r²SCAN+rVV10 predicts that W(CO)6(ads) on surface-fluorinated monoclinic-phase HfO2(-111) with 18.3 F per 100 Å² (molecular adsorption, coverage 0.76 nm⁻²) (remark: the surface is metastable, as it has a lower form; a bond of the surface opens) has a shortest bond length between an O atom of the adsorbate and an Hf atom of the surface of 2.43 Å, a largest change in tungsten-carbon bond length on adsorption of -0.059 Å and a largest change in carbon-oxygen bond length on adsorption of 0.024 Å.